Calculations on Ta4Cu3 (space group P6/mmm, #191) with r²SCAN yield a lowest plasmon energy of 18.16 eV and a spectral extent of optical hyperbolicity of 0.00 eV.
With r²SCAN, we obtain for Hf2TiRh3 (space group Immm, #71) a lowest plasmon energy of 12.56 eV and a spectral extent of optical hyperbolicity of 0.00 eV.
Calculations on AgTe3 (space group I4/mmm, #139) with r2SCAN+rVV10 yield a lowest plasmon energy of 15.47 eV.
Calculations on Eu2PI (space group R-3m, #166) with r2SCAN+rVV10 yield a lowest plasmon energy of 12.01 eV and a spectral extent of optical hyperbolicity of 0.00 eV.
With r²SCAN, we obtain for CoGaGe (space group Pnma) a lowest plasmon energy of 16.87 eV and a spectral extent of optical hyperbolicity of 0.00 eV.
Calculations on Ru5AlSi4 (space group P4/mmm, #123) with r²SCAN yield a lowest plasmon energy of 23.81 eV and a spectral extent of optical hyperbolicity of 0.00 eV.
Calculations on Fe2AlSi (space group Pm-3m, #221) with r²SCAN yield a lowest plasmon energy of 23.12 eV.
Calculations on Hf4CN (space group I41md) with r²SCAN yield a lowest plasmon energy of 18.01 eV and a spectral extent of optical hyperbolicity of 0.00 eV.
Calculations on Ta4GaSi (space group P4/mcc, #124) with r²SCAN yield a lowest plasmon energy of 19.33 eV and a spectral extent of optical hyperbolicity of 0.00 eV.
Calculations on Zr8Sn4CN3 (space group P-3m1) with r²SCAN yield a lowest plasmon energy of 14.75 eV and a spectral extent of optical hyperbolicity of 0.00 eV.
Calculations on Y2Pd2Pb (space group P4/mbm) with r²SCAN yield a lowest plasmon energy of 9.61 eV and a spectral extent of optical hyperbolicity of 0.00 eV.
With r²SCAN, we obtain for Re3P4 (space group C2/m, #12) a lowest plasmon energy of 23.12 eV and a spectral extent of optical hyperbolicity of 0.00 eV.
Calculations on V6GeSi (space group Pm-3) with r²SCAN yield a lowest plasmon energy of 20.01 eV.
With r2SCAN+rVV10, we obtain for BaScAs (space group P4/nmm, #129) a lowest plasmon energy of 8.57 eV.
Calculations on Pt2Si3 (space group P63/mmc, #194) with r²SCAN yield a lowest plasmon energy of 19.28 eV.
With r²SCAN, we obtain for MgPt2In (space group P4/mmm, #123) a lowest plasmon energy of 13.67 eV.
Calculations on Ti2In5 (space group P4/mbm) with r²SCAN yield a lowest plasmon energy of 13.05 eV and a spectral extent of optical hyperbolicity of 0.00 eV.
With r²SCAN, we obtain for Ba2ScCmO6 (space group Fm-3m, #225) a lowest plasmon energy of 1.14 eV and a transparency bandwidth above the plasmon resonance of 0.00 eV.
Calculations on Ir5Al6 (space group Immm) with r²SCAN yield a lowest plasmon energy of 20.92 eV and a spectral extent of optical hyperbolicity of 0.00 eV.
With r²SCAN, we obtain for RuBe2 (space group P63/mmc, #194) a lowest plasmon energy of 21.39 eV and a spectral extent of optical hyperbolicity of 0.00 eV.
Calculations on Fe4Co5 (space group I4/mmm, #139) with r²SCAN yield a lowest plasmon energy of 8.79 eV and a −ε1/ε2 at 633 nm of 0.17.
With r²SCAN, we obtain for Rh6Sn5B2 (space group P-62m, #189) a lowest plasmon energy of 16.99 eV and a spectral extent of optical hyperbolicity of 0.00 eV.
Calculations on Rh3Sn (space group I4/mmm) with r²SCAN yield a lowest plasmon energy of 21.05 eV.
Calculations on PrNi2B2C (space group I4/mmm, #139) with r²SCAN yield a lowest plasmon energy of 13.94 eV and a spectral extent of optical hyperbolicity of 0.18 eV.
With r²SCAN, we obtain for TiPtGa (space group P63/mmc, #194) a lowest plasmon energy of 15.47 eV.
Calculations on La2RhCu (space group P21/m, #11) with r²SCAN yield a lowest plasmon energy of 10.53 eV and a spectral extent of optical hyperbolicity of 0.00 eV.
With r²SCAN, we obtain for HfZr2C2 (space group C2/c, #15) a lowest plasmon energy of 17.01 eV and a spectral extent of optical hyperbolicity of 0.00 eV.
Calculations on tetragonal antiperovskite Cr3AsN with r²SCAN yield a lowest plasmon energy of 19.89 eV and a spectral extent of optical hyperbolicity of 0.00 eV.
With r²SCAN, we obtain for Zr2GaC (space group R-3m) a lowest plasmon energy of 16.18 eV and a spectral extent of optical hyperbolicity of 0.00 eV.
Calculations on TaW (space group P21/m, #11) with r²SCAN yield a lowest plasmon energy of 22.71 eV and a spectral extent of optical hyperbolicity of 0.00 eV.
With r²SCAN, we obtain for trinickel phosphide (Ni3P) (space group Pnma, #62) a lowest plasmon energy of 20.56 eV.
With r²SCAN, we obtain for TbRu2P2 (space group I4/mmm, #139) a lowest plasmon energy of 18.31 eV and a spectral extent of optical hyperbolicity of 0.00 eV.